Calculated properties

Task: estimate the r2SCAN, against HSE06's band edges result for the oxygen self-interstitial (O_i) in In6MoO12 in R-3, #148.
Answer: donor ionisation energy (EC − ED) 2.17 eV, acceptor energy level EA measured from the top of the valence band 2.19 eV and deepest defect energy level (above the VBM or below the CBM, whichever is closer) 1.50 eV